Calculated properties

crystal; case; method; nearest-neighbor Mo-S distance (charge state +2) [Å]; off-center displacement of Mo (charge state +2) [Å]; nearest-neighbor Mo-S distance (charge state +1) [Å]; off-center displacement of Mo (charge state +1) [Å]; nearest-neighbor Mo-S distance (charge state 0) [Å]; off-center displacement of Mo (charge state 0) [Å]
hawleyite (cadmium monosulfide); Mo_Cd defect; HSE06 hybrid DFT; 2.31; 0.04; 2.39; 0.08; 2.46; 0.03